DFT results

According to rev-vdW-DF2, the solid phase of Ru3(CO)12 (molecular solid crystallizing in P21/c, primitive cell containing 4 formula units) has a mean Ru-C bond length of 1.926 Å, a mean Ru-Ru bond length of 2.885 Å, a shortest intermolecular O-C contact of 3.16 Å, a shortest intermolecular O-O contact of 2.94 Å, a shortest intermolecular C-C contact of 3.59 Å and a shortest intermolecular Ru-O contact of 4.06 Å.
According to rev-vdW-DF2, solid Ru(C12H12) (C12H12 has SMILES c1c[cH-]c(CCc2ccc[cH-]2)c1) (molecular crystal, space group Pbca, 8 formula units per primitive cell, hypothetical packing copied from the Fe analogue) has a mean Ru-C bond length of 2.172 Å, a shortest intermolecular C-H contact of 2.60 Å, a shortest intermolecular H-H contact of 2.26 Å, a shortest intermolecular C-C contact of 3.57 Å and a shortest intermolecular Ru-C contact of 3.90 Å.